DFT results

At the DFT (r2SCAN) level, tetragonal YPdAsO (space group #129) shows a wavelength (dip in reflectance) of 660 nm and a reflectance (dip in reflectance) of 12 %.